DFT results

With hybrid DFT (HSE06), we obtain for a neutral Sc antisite on the Ni site (11-fold site) in Ni4Sc3Y (R-3m) (32-atom supercell, elemental reference states) (remark: doubtful: it includes the strain energy of another functional's geometry) an E_f of 2.26 eV.
With DFT (r2SCAN), we obtain for a neutral Li interstitial in CdZn5S6 (R3) (24-atom cell, from the pure elements) an E_f of 1.16 eV.
Calculations on a neutral Al-site vacancy (next to 6 Al and 6 Nb) in AlMoNb2C2 (P3m1) (48-atom supercell, elemental reference states) with hybrid DFT (HSE06) (remark: doubtful: it includes the strain energy of another functional's geometry) yield an E_f of 2.85 eV.
With BEEF-vdW, we obtain for a neutral F vacancy in KOsF6 (R-3) (24-atom cell, from the pure elements) an E_f of 4.25 eV.
With r²SCAN+D3(BJ)-ATM, we obtain for a neutral Au-site vacancy (next to 2 Au and 6 Sn) in Sn2CuAu (P-3m1) (36-atom supercell, elemental reference states) an E_f of 0.54 eV.
Calculations on a neutral Mo-site vacancy (next to 3 S and 3 Se) in Mo2SSe2Te (P3m1) (24-atom supercell, elemental reference states) with SevenNet-0 (machine-learned potential) (remark: doubtful: it includes the strain energy of another functional's geometry) yield an E_f of 4.19 eV.
With PET-MAD-S 1.6 (machine-learned potential), we obtain for neutral interstitial C in WTa2Zr3C6 (P1) (36-atom supercell, elemental reference states) an E_f of 4.23 eV.
Calculations on a neutral Ir antisite on the vanadium site in Ir2WV (P4/mmm) (32-atom supercell, elemental reference states) with DFT (PBEsol) yield an E_f of 0.32 eV.
Calculations on a neutral Na vacancy in NaIrS2 (P-3m1) (36-atom cell, from the pure elements) with DFT-LDA (remark: doubtful: it includes the strain energy of another functional's geometry) yield an E_f of 2.00 eV.
Calculations on a neutral Ga vacancy (next to 2 N) in Ga4NP2Sb (Pmm2) (32-atom cell, from the pure elements) with r²SCAN+SOC (remark: doubtful: it includes the strain energy of another functional's geometry) yield an E_f of 0.18 eV.
Calculations on a neutral Si-on-Sn antisite (site 1 of 2) in Sn2Si5Ge7 (P1) (28-atom cell, from the pure elements) with DFT (r2SCAN) yield an E_f of -0.12 eV.
With DFT (r2SCAN), we obtain for a neutral In-site vacancy (next to 4 As) in In8PAs6Sb (Fmm2) (32-atom supercell, elemental reference states) (remark: doubtful) an E_f of 3.68 eV.
Calculations on a neutral W-site vacancy in Mo3WGe5Si3 (P4mm) (48-atom supercell, elemental reference states) with DFT (r2SCAN) yield an E_f of 2.92 eV.
With rMS-RPBEl, we obtain for a neutral Hf antisite on the Nb site in NbTaHf (P3m1) (27-atom supercell, elemental reference states) (remark: doubtful: it includes the strain energy of another functional's geometry) an E_f of 0.19 eV.
With DFT (PBEsol), we obtain for a neutral Ge-site vacancy in CuGe (P6_3/mmc) (32-atom host supercell, Ge-rich regime) an E_f of 1.31 eV.
With PET-MAD-S 1.6 (machine-learned potential), we obtain for a neutral Cu-site vacancy (site 1 of 3) in Cu3Pd4Pt (Pmma) (32-atom supercell, elemental reference states) an E_f of 1.48 eV.